crystal & functional & result \\
\hline
Ga3InAs3P at a strain of +2% & golden rule with model ε(q) on k·p from HSE with spin-orbit coupling, exact exchange interpolated by composition & log10 of the direct hole-hole-electron Auger recombination coefficient -28.81 cm⁶/s \\
AlIn3PSb3 at +1% strain & VASP (mBJ) & log10 of the direct hole-hole-electron Auger recombination coefficient -28.38 cm⁶/s; intervalley separation from Γ to the lowest X or L valley 0.0114 eV \\
GaIn3As3P at a strain of −1.15% & golden rule with model ε(q) on k·p from HSE with spin-orbit coupling, exact exchange interpolated by composition & log10 of the direct hole-hole-electron Auger recombination coefficient -28.25 cm⁶/s \\
GaInAs2 at a strain of −2% & golden rule with model ε(q) on k·p from HSE with spin-orbit coupling, exact exchange interpolated by composition & log10 of the direct hole-hole-electron Auger recombination coefficient -27.69 cm⁶/s \\